First-principles data

- InCl (space group P63/mmc): GGA-PBEsol (remark: without LO-TO splitting) highest-frequency Γ mode without LO–TO splitting 93 cm^-1